Simulation summary

With r2SCAN+rVV10, we obtain for La substituting for Al at the 180° domain wall on (21-30) in wurtzite AlN (IDB*, kink density 1 per 2.5 cells, wall displacement via kink migration, charge 0, wall coverage one defect per 82 Å²) a shortest La bond length at the most stable site at the domain wall of 2.27 angstrom, a La Bader charge at the energetically favoured wall site of 1.80 e, a shortest La bond length in the preferred domain of 2.27 angstrom and a Bader atomic charge of La in the domain where it is most stable of 1.80 e.
With LDA, we obtain for Pca2₁ Hf0.5Zr0.5O2 with 9.38% Be on cation sites, compensated by vacancies on 4.69% of O sites (stress-free, one Zr15Hf14Be3O61 SQS, monodomain, 1 = long axis, 3 = polarization direction with fluorite as the nonpolar reference) (remark: not checked against measurements) a second-order elastic constant C11 of 353 GPa, a second-order elastic constant C22 of 340 GPa, a second-order elastic constant C33 of 350 GPa, a second-order elastic constant C23 of 126 GPa, a second-order elastic constant C13 of 129 GPa and a second-order elastic constant C12 of 148 GPa.
Calculations on the [In(C3H6NO2)(H2O)4]²⁺ complex in water (octahedral, singlet, ligand bound by 1 amine N and 1 carboxyl O; ligand, in any protonation state: L-alaninate) with ωB97M-V/SMD//B3LYP-D4 with no outer waters yield an ε_HOMO of -10.361 eV, a LUMO energy (may be a diffuse state) of -0.005 eV, a continuum solvation energy of -1056.4 kJ mol⁻¹ and a magnitude of the dipole moment with the center of mass as origin of 21.09 D.
With r2SCAN, we obtain for an O atom (bonded to 1 In and 2 Ga; 2.18 Å from the defect) at interstitial H (charge +1; as a hydroxyl; nearest metals Ga at 2.4 Å, Ga at 2.4 Å, Zn at 2.4 Å, Ga at 2.7 Å and Zn at 2.9 Å) in amorphous In-Ga-Zn oxide (In:Ga:Zn = 1:2:1) (remark: not checked against measurements; a learned potential made the glass; without the cell's charged background, about 0.2 eV higher per unit of positive charge; with the core hole its sign may differ) an initial-state contribution to the O 1s binding energy shift from the average over O atoms in the defect-free film of -0.13 eV and an O 1s binding energy shift without final-state effects, relative to the same atom in the absence of the defect of 0.08 eV.
Calculations on the gas-phase reaction cyclo[CH(CH3)CH2CH2CH2CH2] → cyclo[CH(CH3)CH2CH2CHCH] + H2 with RPBE//PBE0-D3(BJ) (remark: not checked against measurements) yield a ΔH_rxn at 298 K of 93.7 kJ mol⁻¹.
With rev-vdW-DF2, we obtain for Ti adatom on freestanding monolayer 1T-ZrS2 (remark: not checked against measurements) a binding energy of the free neutral atom to the sheet (positive if bound) of 5.28 eV.
With HSE06 ΔSCF on r2SCAN+rVV10 geometries, we obtain for a Cl atom (in BClH2N; bonded to B) of the adsorbed product of the step N-BCl2* + NH3 → N-BCl(NH2)* + HCl (earlier: BCl3 binds at N-H and loses Cl as HCl) on (0001)-oriented β-Si3N4 with surface concentrations of 6.0 × 10¹⁴ NH2/cm² and 6.0 × 10¹⁴ NH/cm² (adsorbed at an areal density of 0.67/nm²) (remark: not checked against measurements; the product may have lower forms) a Cl 2p3/2 core-level shift with respect to B-bound Cl in gaseous BCl3 of -3.25 eV.
With r2SCAN, we obtain for S on an Al site at the Σ9 (221)[1-10] symmetric tilt grain boundary of CsCl-structured RuAl (solute concentration at the boundary of 1 atom/0.80 nm²) (remark: not checked against measurements) a ΔE_seg for the lowest-energy segregation site, bulk RuAl substitutional reference (negative = attractive) of -0.80 eV.
With r2SCAN with half a core hole, we obtain for an O atom (of a hydroxyl; neighbours Zn at 1.97 Å (which has 4 O), In at 2.14 Å (5 O); H at 0.970 Å; 0.97 Å from the defect) at interstitial H (charge +1; as a hydroxyl; nearest metals Zn at 2.5 Å, Zn at 2.5 Å, In at 2.7 Å, Ga at 2.9 Å and Zn at 3.0 Å) in amorphous indium gallium zinc oxide with an atomic ratio of In:Ga:Zn = 1:3:6 (remark: such values missed their lab check; a learned potential made the glass; the structure isn't a minimum in HSE06) an O K-edge XANES onset shift (same atom, with defect minus without) of 2.48 eV and a centre-of-gravity shift of the O K-edge absorption spectrum with respect to the same atom in the defect-free cell of 1.44 eV.
With PBEsol, we obtain for a single Co adatom on one pseudomorphic layer of Ag grown on Mo(110) (remark: the same calculation in r2SCAN+rVV10 missed its lab check on metal adatoms; the clean slab's structure differs between functionals; the added element's arrangement is assumed) an energy change on adsorbing an isolated atom on the surface (negative if bound) of -3.112 eV.
With r2SCAN, we obtain for an O atom (neighbours Ga at 1.84 Å (which has 4 O), Zn at 1.92 Å (4 O), Zn at 1.98 Å (4 O); 2.78 Å from the defect) at interstitial H (charge -1; as H on metal; nearest metals Zn at 1.6 Å, Ga at 2.6 Å, Ga at 2.7 Å, Ga at 3.1 Å and Ga at 3.1 Å) in amorphous In-Ga-Zn oxide (In:Ga:Zn = 2:3:1) (remark: such values missed their lab check; a learned potential made the glass; usually not the lowest form at this charge) a C_Q (e²qQ/h) of ¹⁷O of 5.10 MHz and a ηQ of 0.14.
Calculations on the gas-phase dissociative ionization e⁻ + S(OH)(OiPr) → S(OH) + OiPr⁺ (rearranged) + 2 e⁻ with B2GP-PLYP-D3(BJ)//ωB97X-D3(BJ) (remark: not checked against measurements) yield a reaction threshold energy from thermochemistry at 0 K of 8.36 eV.